DFT results

formula	case	functional	remark	avg. NN bond length at the Ta atom [Å]	length of the shortest bond to tantalum [Å]	largest distance from Ta to a nearest neighbor [Å]	Ta displacement from the substitutional site [Å]	magnetic moment per impurity atom [μB]	mean undoped-host bond length at the substitution site [Å]
Zn2SnO4 (P4122) with Ta on 6.25% of the Zn sites (1.5×10²¹ cm⁻³)	periodic array of neutral dopants, site beside 6 O, at the undoped r2SCAN lattice, site symmetry 1	r²SCAN	not checked against measurements	2.107	1.908	2.321	0.25	0.74	2.123